Calculated properties

rhombohedral Cs5AuAs2(11-20) slab (space group R-3m), thickness t = 9.2 Å by HSE => computed minimum direct band gap 0.459 eV